Task: estimate the r2SCAN+rVV10 result for Zn on Se's site in free-standing monolayer 2H-WSe2 (remark: not checked against measurements).
Answer: neutral formation energy from hcp Zn and solid Se 3.70 eV

Task: estimate the rev-vdW-DF2 result for substitutional Ni on the W site next to S vacancy in freestanding 2H-WS2 monolayer (remark: not checked against measurements).
Answer: formation energy when neutral (from fcc Ni, bcc W and α-S) 5.64 eV

Task: estimate the HSE06 hybrid DFT result for Pd adatom on free-standing monolayer GaS (remark: a hybrid suits the metal reservoir poorly; not checked against measurements).
Answer: ΔHf(q = 0) vs fcc Pd 1.45 eV

Q: What does r2SCAN+rVV10 give for an adatom of In on free-standing monolayer 1T-PtS2 (remark: not checked against measurements)?
A: The energy of formation when neutral, from solid indium is 0.76 eV.